DFT results

Formula  Case  Functional  Remark  Average ICOHP of the F-Si bonds for added F coordinated to 1 Si [eV]  ICOBI_avg (F–Si) for added F with 1 F–Si bonds
OH-capped Si(111) with 7.8 OH per nm² swapped for F (one OH on every top Si before exchange)  in-plane supercell area: 1.15 nm2  r2SCAN+rVV10  from a provisional projection  -8.14  0.67